{"compound": "CrRuTe3", "space_group": "P2/c", "method": "r2SCAN+rVV10", "remark": "the magnetic order is undecided", "maximum atomic magnetic moment μ_max [μB]": 3.13, "volume magnetization μ_0M [T]": 0.31, "magnitude of the spin polarisation P at the Fermi energy [%]": 45, "min(E_non-FM) − E_FM [meV per magnetic atom]": 0.0}